Simulation summary

Co₂GePt₂Si₃ (Pm, monoclinic), sheared by +1.8% between the [001] and [010] axes by PET-OMAD-S (machine-learned potential) → strain energy 1.454 meV per atom, σ_shear 1.955 GPa